First-principles data

r2SCAN run on In3Au2Pd3 (P6_3/mcm) finished: CIELAB lightness = 81, colour parameter a* = 4, colour coordinate b* = 7, CIE 1976 a,b chroma = 8
r2SCAN run on In2Hf2C (R-3m) finished: CIELAB lightness = 78, colour parameter a* = 1, colour coordinate b* = 3, CIE 1976 a,b chroma = 3
r2SCAN run on YPdZn (C2/m) finished: CIELAB lightness = 81, colour parameter a* = 4, colour coordinate b* = 14, CIE 1976 a,b chroma = 14
r2SCAN run on SnIn3Sr (Cmcm) finished: CIELAB lightness = 83, colour parameter a* = -1, colour coordinate b* = -2, CIE 1976 a,b chroma = 2
r2SCAN run on SnBa4P (P4/mmm) finished: CIELAB lightness = 64, colour parameter a* = 1, colour coordinate b* = -4, CIE 1976 a,b chroma = 4
r2SCAN run on CrNbN (P4/nmm) finished: CIELAB lightness = 76, colour parameter a* = -1, colour coordinate b* = -3, CIE 1976 a,b chroma = 3
r2SCAN run on Rh9YLa2 (R-3m) finished: CIELAB lightness = 83, colour parameter a* = 1, colour coordinate b* = 4, CIE 1976 a,b chroma = 4
r2SCAN run on Al2Fe3Si (P6_3/mmc) finished: CIELAB lightness = 77, colour parameter a* = 0.00, colour coordinate b* = -2, CIE 1976 a,b chroma = 2
r2SCAN run on TiZr2Sc3N6 (C2/m) finished: CIELAB lightness = 63, colour parameter a* = 42, colour coordinate b* = 31, CIE 1976 a,b chroma = 53
r2SCAN run on RuVNb (P4/nmm) finished: CIELAB lightness = 82, colour parameter a* = -2, colour coordinate b* = -2, CIE 1976 a,b chroma = 3
r2SCAN run on Pt4Ni3Sb (I4/mmm) finished: CIELAB lightness = 82, colour parameter a* = 1, colour coordinate b* = 2, CIE 1976 a,b chroma = 2
r2SCAN run on YVB4 (Pbam) finished: CIELAB lightness = 74, colour parameter a* = -1, colour coordinate b* = 1, CIE 1976 a,b chroma = 1
r2SCAN run on Rh2TaTi (P4/mmm) finished: CIELAB lightness = 79, colour parameter a* = -2, colour coordinate b* = 1, CIE 1976 a,b chroma = 2
r2SCAN run on WYC2 (Pnma) finished: CIELAB lightness = 74, colour parameter a* = 1, colour coordinate b* = 3, CIE 1976 a,b chroma = 3
r2SCAN run on γ-brass Zn8Au5 finished: CIELAB lightness = 88, colour parameter a* = -1, colour coordinate b* = 2, CIE 1976 a,b chroma = 2
r2SCAN+rVV10 run on SnLa6As2Se3 (C2/m) finished: CIELAB lightness = 59, colour parameter a* = -2, colour coordinate b* = -6, CIE 1976 a,b chroma = 6
r2SCAN run on IrNi2Sr2 (Immm) finished: CIELAB lightness = 75, colour parameter a* = 1, colour coordinate b* = 1, CIE 1976 a,b chroma = 2
r2SCAN run on Ir5Rh4Ni (P4/mmm) finished: CIELAB lightness = 91, colour parameter a* = 0.00, colour coordinate b* = 1, CIE 1976 a,b chroma = 1
r2SCAN run on Zn2Ni3Ge (P-3m1) finished: CIELAB lightness = 72, colour parameter a* = 2, colour coordinate b* = 5, CIE 1976 a,b chroma = 5
r2SCAN run on ZnCu5 (Amm2) finished: CIELAB lightness = 89, colour parameter a* = 0.00, colour coordinate b* = 8, CIE 1976 a,b chroma = 8
r2SCAN run on LaTiAs (P4/nmm) finished: CIELAB lightness = 71, colour parameter a* = 1, colour coordinate b* = 9, CIE 1976 a,b chroma = 9
r2SCAN run on Ni2NbTi2 (P4/mbm) finished: CIELAB lightness = 80, colour parameter a* = 2, colour coordinate b* = 1, CIE 1976 a,b chroma = 2
r2SCAN run on Ga2ZnIr3 (P4/mmm) finished: CIELAB lightness = 73, colour parameter a* = 0.00, colour coordinate b* = 1, CIE 1976 a,b chroma = 1
r2SCAN+rVV10 run on PtTe5 (P2/m) finished: CIELAB lightness = 86, colour parameter a* = 2, colour coordinate b* = 1, CIE 1976 a,b chroma = 2
r2SCAN+rVV10 run on SnCdAg2S4 (Pm) finished: CIELAB lightness = 54, colour parameter a* = 2, colour coordinate b* = -2, CIE 1976 a,b chroma = 3
r2SCAN run on Ga3PdY (Pnma) finished: CIELAB lightness = 78, colour parameter a* = 0.00, colour coordinate b* = 0.00, CIE 1976 a,b chroma = 0.00
r2SCAN run on Zn3CuNi2Hf3 (P-62m) finished: CIELAB lightness = 80, colour parameter a* = -1, colour coordinate b* = 0.00, CIE 1976 a,b chroma = 1
r2SCAN run on LaIr3Ge2 (P6/mmm) finished: CIELAB lightness = 81, colour parameter a* = -2, colour coordinate b* = 15, CIE 1976 a,b chroma = 15
r2SCAN run on Ga4V5 (I4/mmm) finished: CIELAB lightness = 79, colour parameter a* = -1, colour coordinate b* = 2, CIE 1976 a,b chroma = 2
r2SCAN run on SnIn3Ca (Cmcm) finished: CIELAB lightness = 88, colour parameter a* = -1, colour coordinate b* = -1, CIE 1976 a,b chroma = 2
r2SCAN run on TlPd5As (P4/mmm) finished: CIELAB lightness = 84, colour parameter a* = -3, colour coordinate b* = 8, CIE 1976 a,b chroma = 8
r2SCAN run on SnMgTm (I4/mmm) finished: CIELAB lightness = 74, colour parameter a* = -4, colour coordinate b* = 2, CIE 1976 a,b chroma = 4